Computed values

## bilayer of ZrSSe (S-Zr-Se from the bottom) on ZrSSe (Se-Zr-S from the bottom) with its upper layer shifted 5/6 of the cell's long diagonal from AcB BaC stacking, sites lettered from the bottom, anions in capitals, AcB CbA is at 1/3
r²SCAN+rVV10 results
remark: not checked against measurements
ΔE relative to AcB CbA stacking: 26.11 meV per unit cell
interlayer spacing d (between the facing atomic planes): 3.324 Å